Calculations on the recoil ejection of F from the surface of Si(111), with one H on each top Si atom, then modified (added HF: 0.9 per nm²) (kick along the outward normal to the F atom, which has 1 F-Si bond to the surface and is outermost, 1.15 nm² cell at 0 K, one trajectory after a recoil of 6.616 eV) with r2SCAN molecular dynamics yield a mag. moment on the F (atomic spheres, 6.88 fs) of 0.00 μB, a mag. moment on the F (atomic spheres, 15.16 fs) of 0.00 μB, a mag. moment on the F (atomic spheres, 24.16 fs) of 0.00 μB, a mag. moment on the F (atomic spheres, 36.16 fs) of 0.45 μB, a mag. moment on the F (atomic spheres, 51.16 fs) of 0.51 μB and a mag. moment on the F (atomic spheres, 67.66 fs) of 0.54 μB.